Simulation summary

Within r²SCAN+rVV10, a restructured fluorinated (10-10)-oriented wurtzite ZnO surface with F, after exchanging 0.7 × 10¹⁴ O atoms/cm² for 2 F apiece (periodic surface cell, 1.34 nm² in area) (remark: from a provisional projection) is found to have a mean ICOBI per F–Zn bond for added F coordinated to 3 Zn and lying more than 0.6 Å below at least one of them of 0.13.